crystal  symmetry  case  theory  volume per atom [Å3/atom]
Pb3CdSnS5  R3m, #160  uniaxial [0001] strain of -0.5%  PET-OMat-S (machine-learned potential)  25.3